DFT-PBEsol gives Ag3InO2 in R-3m an E_f of -0.17 eV per atom.

SevenNet-0 (machine-learned potential) predicts that Co4LaP4Y in C2/m has an E_f of -1.02 eV per atom.